Ba2YInSe5 (space group Cmc21), (100) surface, ending in half a plane of Ba2YInSe5 over Ba2YInSe5; r²SCAN+rVV10; Δz of surface In (positive away from the slab center): -0.29 Å; Δz of surface Y (positive away from the slab center): -0.53 Å; Δz of surface Ba (positive away from the slab center): -0.13 Å
CuNi2Zn3(100) surface (space group P4/mmm), terminated by a half-occupied layer of Ni2Cu, with 3 Zn beneath; r2SCAN meta-GGA; Δz of surface Ni (positive away from the slab center): -0.30 Å; Δz of surface Cu (positive away from the slab center): -0.30 Å